rhombohedral TlCuSc2Se4 (#160) (element: Cu, temperature: 600, vacancies: 0) was studied in PET-MAD, by classical dynamics (remark: an upper limit), where its log10 of Cu's tracer diffusion coefficient (or its upper limit) at 600 K in the perfect crystal, in dynamics under a universal potential equals -5.85 cm²/s and its log10 of Cu's ionic conductivity (or its upper limit) at 600 K in the perfect crystal, in dynamics under a universal potential equals -1.35 S/cm.

Within PET-MAD, by classical dynamics, Cu2ZnSc2S5 (R3m) (element: Cu, temperature: 600, vacancies: 0) (remark: an upper limit) is found to have a log10 of Cu's tracer diffusion coefficient (or its upper limit) at 600 K in the perfect crystal, in dynamics under a universal potential of -6.39 cm²/s and a log10 of Cu's ionic conductivity (or its upper limit) at 600 K in the perfect crystal, in dynamics under a universal potential of -1.58 S/cm.

Within PET-MAD, by classical dynamics, K3Lu2Cu3S6 (C2/m) (element: Cu, temperature: 600, vacancies: 0) is found to have a log10 of Cu's tracer diffusion coefficient (or its upper limit) at 600 K in the perfect crystal, in dynamics under a universal potential of -5.32 cm²/s, a log10 of Cu's ionic conductivity (or its upper limit) at 600 K in the perfect crystal, in dynamics under a universal potential of -0.43 S/cm and an activation energy of Cu's diffusion in the perfect crystal, in dynamics under a universal potential of 0.16 eV.

rhombohedral KCuSc2S4 (#160) (element: Cu, temperature: 600, vacancies: 0) was studied in PET-MAD, by classical dynamics (remark: an upper limit), where its log10 of Cu's tracer diffusion coefficient (or its upper limit) at 600 K in the perfect crystal, in dynamics under a universal potential equals -5.95 cm²/s and its log10 of Cu's ionic conductivity (or its upper limit) at 600 K in the perfect crystal, in dynamics under a universal potential equals -1.51 S/cm.